Calculated properties

1. (2×1)-reconstructed Ge(100) surface with one Ge–SH and one Ge–H per dimer, all Ge–SH on the same side of the row, surface S atom (bonded to Ge, and to Hf of the adsorbate; accepting an H bond from S; 0.1 Å below the adsorbate-free surface's top heavy atom) beside the adsorbed product of the step S-H* + HfCl4 → S-HfCl3* + HCl, adsorbed at a surface density of 0.78 × 10¹⁴ per cm²: PBEsol ΔSCF on r2SCAN+rVV10 geometries (remark: its lab check passed, but had no case like this; the product may have lower forms) core-level S 2p3/2 binding energy (from the vacuum level of the adsorbate-free surface, calibrated to one measured line) 166.32 eV